First-principles data

r²SCAN+rVV10+SOC run on La2InGa in P4/mmm, (110) surface, film thickness 8.0 Å finished: workfunction = 3.46 eV
rev-vdW-DF2 run on W3SeS in Cmcm finished: D(E) averaged from about 0.4 eV below to about 0.4 eV above E_F = 0.736 states/eV per atom
PBEsol run on Sb2Ge2O7 in C2/m finished: formation energy = -1.52 eV/atom
HSE06 run on A15 Nb3Pt, palladium atom occupying a niobium lattice site, sublattice concentration 1/24 finished: D(E) averaged from about 0.4 eV below to about 0.4 eV above E_F = 0.722 states/eV per atom
HSE06 run on ZrAuCu in P-6m2, lithium atom occupying a copper lattice site, sublattice concentration 1/12 finished: D(E) averaged from about 0.4 eV below to about 0.4 eV above E_F = 0.514 states/eV per atom
GW (G0W0@r²SCAN) run on RbP2H3O6 in P-1 finished: calculated widest band gap in the vicinity of the Fermi level = 8.471 eV, calculated electronic gap between occupied and empty levels = 8.471 eV
r2SCAN run on Zr4RhGa in I422, (100) surface, film thickness 13.3 Å finished: workfunction = 3.31 eV
r2SCAN run on HfSb in P213 finished: B_0 = 118 GPa
r2SCAN run on Au10Zn2Bi in P-1, neutral carbon interstitial defect, periodic cell with 26 atoms finished: D(E) averaged from about 0.4 eV below to about 0.4 eV above E_F = 0.302 states/eV per atom
HSE06 run on Fe2NiZnN in P4/mmm, neutral nickel vacancy defect, periodic cell with 30 atoms finished: D(E) averaged from about 0.4 eV below to about 0.4 eV above E_F = 0.215 states/eV per atom, spin polarization P close to the Fermi level = -44.43 %, total spin magnetic moment of the cell = 31.38 μ_B, maximum spin magnetic moment on a single atom = 2.745 μ_B
MS1 run on monoclinic InVO4 in C2/m, hafnium atom occupying a vanadium lattice site (site 1 of 2), sublattice concentration 1/4 finished: total spin magnetic moment of the cell = 0.998 μ_B, maximum spin magnetic moment on a single atom = 0.435 μ_B
MACE-MPA-0 (machine-learned potential) run on HfTa2Ge2 in P4/mbm finished: modulus of rigidity (Hill average) = 83.46 GPa, Young's modulus E in the Hill approximation = 217.0 GPa, C11 = 275.8 GPa, C12 = 113.6 GPa, C13 = 144.6 GPa, C33 = 273.8 GPa
r²SCAN+D3(BJ) run on ScHfAu4 in P4/mmm, (110) surface, film thickness 7.5 Å finished: D(E) averaged from about 0.2 eV below to about 0.2 eV above E_F = 0.562 states/eV per atom
LDA run on Hf2ZnIn in P4/mmm finished: formation energy = -0.23 eV/atom
LDA run on HgZnS2 in Pna21, (010) surface, 7.9 Å film finished: conduction band minimum below the vacuum level = 4.66 eV
MS-B86bl run on IrCo2Ni2Al5 in P4mm, (110) surface, film thickness 8.2 Å finished: workfunction = 4.81 eV